potassium tantalum fluoride KTaF6 (Fm-3m)
functional: PBEsol+D3(BJ)-ATM
incompressibility: 18 GPa